MoNb₂Ti [Fm3̄m, cubic], (110) surface plane, 11.3-Å-thick slab
functional: DFT (LDA)
remark: doubtful
electronic density of states near the Fermi level (within about 0.2 eV): 1.498 states/eV per atom

Sn₄CdTe₅ [I4, tetragonal]
functional: r2SCAN+SOC
electronic density of states near the Fermi level (within about 0.2 eV): 0.107 states/eV per atom

TiPd2 [I4/mmm], (001) surface, 8.6 Å film
functional: hybrid DFT (HSE06)
electronic density of states near the Fermi level (within about 0.2 eV): 0.638 states/eV per atom

Hf2TaSe6 [C2/m], sheet, 2 layers
functional: r2SCAN-L
electronic density of states near the Fermi level (within about 0.2 eV): 0.333 states/eV per atom

SnIn₃ [I4/mmm, tetragonal], (100) surface plane, 7.0-Å-thick slab
functional: DFT (r2SCAN)
remark: doubtful
electronic density of states near the Fermi level (within about 0.2 eV): 0.562 states/eV per atom

Sn₅As₄P [I4/mmm, tetragonal], (100) surface plane, 8.0-Å-thick slab
functional: DFT (LDA)
remark: doubtful
electronic density of states near the Fermi level (within about 0.2 eV): 0.514 states/eV per atom

SnSc₅Te₅ [C2/m, monoclinic], (010) surface plane, 8.7-Å-thick slab
functional: WC
electronic density of states near the Fermi level (within about 0.2 eV): 0.398 states/eV per atom

NiCo₂W [I4̄m2, tetragonal], (100) surface plane, 3.5-Å-thick slab
functional: hybrid DFT (HSE06)
electronic density of states near the Fermi level (within about 0.2 eV): 0.281 states/eV per atom
spin polarization P close to the Fermi level: 61.10 %
largest on-site spin moment: 2.049 μB

Pt₈Co [I4/mmm, tetragonal], (100) surface plane, 16.5-Å-thick slab
functional: DFT-PBEsol
electronic density of states near the Fermi level (within about 0.2 eV): 1.458 states/eV per atom
spin polarization P close to the Fermi level: -26.00 %
largest on-site spin moment: 2.139 μB

InScO [R3̄m, rhombohedral]
functional: DFT (LDA)
electronic density of states near the Fermi level (within about 0.2 eV): 0.362 states/eV per atom

AgNbTaS₄ [P3m1, trigonal], 2D sheet, 2L
functional: r2SCAN+D3(BJ)-ATM
electronic density of states near the Fermi level (within about 0.2 eV): 0.373 states/eV per atom

SnAuPd₃ [C2/c, monoclinic], (001) surface plane, 6.9-Å-thick slab
functional: hybrid DFT (HSE06)
electronic density of states near the Fermi level (within about 0.2 eV): 0.357 states/eV per atom

Ga₂AgPd₈ [C2/m, monoclinic], (110) surface plane, 7.6-Å-thick slab
functional: hybrid DFT (HSE06)
electronic density of states near the Fermi level (within about 0.2 eV): 0.279 states/eV per atom

TiV₂O₅ [Cmcm, orthorhombic], (001) surface plane, 4.9-Å-thick slab
functional: DFT-PBEsol
electronic density of states near the Fermi level (within about 0.2 eV): 0.528 states/eV per atom
spin polarization P close to the Fermi level: 98.34 %

ZrIrCuAl [F-43m], (110) surface, 4.4 Å film
functional: hybrid DFT (HSE06)
electronic density of states near the Fermi level (within about 0.2 eV): 0.657 states/eV per atom

TaZrSi [P4/nmm, tetragonal]
functional: DFT (r2SCAN)
remark: doubtful
electronic density of states near the Fermi level (within about 0.2 eV): 0.361 states/eV per atom

AlMnCrTi [F4̄3m, cubic]
functional: r2SCAN+rVV10
remark: doubtful
electronic density of states near the Fermi level (within about 0.2 eV): 0.671 states/eV per atom
average Fermi velocity: 2.715 10⁵ m/s
spin polarization P close to the Fermi level: -87.10 %
largest on-site spin moment: 2.536 μB

AlCo₂Ti₃ [P4/mmm, tetragonal]
functional: DFT (r2SCAN)
electronic density of states near the Fermi level (within about 0.2 eV): 0.690 states/eV per atom
spin polarization P close to the Fermi level: 18.34 %
largest on-site spin moment: 1.074 μB

Fe₂LaPN [Cmcm, orthorhombic], (100) surface plane, 3.7-Å-thick slab
functional: r2SCAN+rVV10
electronic density of states near the Fermi level (within about 0.2 eV): 0.657 states/eV per atom

Au2AgZn4 [R-3m], (0001) surface, 20.7 Å film
functional: DFT-PBEsol
electronic density of states near the Fermi level (within about 0.2 eV): 0.277 states/eV per atom

CaScZnGa [F-43m], (110) surface, 12.2 Å film
functional: DFT (LDA)
electronic density of states near the Fermi level (within about 0.2 eV): 0.573 states/eV per atom

Rh₄ZrSc₅ [P4/mmm, tetragonal]
functional: hybrid DFT (HSE06)
electronic density of states near the Fermi level (within about 0.2 eV): 0.446 states/eV per atom

Bi₂In₃Ba₂, (100) surface slab, thickness: approx. 12 Å, indexing: ordered cell
functional: DFT-PBEsol
electronic density of states near the Fermi level (within about 0.2 eV): 0.571 states/eV per atom

Ti₄GeSi [P4/mcc, tetragonal], (101) surface plane, 3.9-Å-thick slab
functional: DFT (r2SCAN)
electronic density of states near the Fermi level (within about 0.2 eV): 1.243 states/eV per atom